Calculated properties

Calculations on a neutral Ba vacancy in Ba2Au3Sn4Bi in P-4m2 (30-atom cell, from the pure elements) with PET-OMAD-S (machine-learned potential) yield a formation enthalpy of 1.87 eV.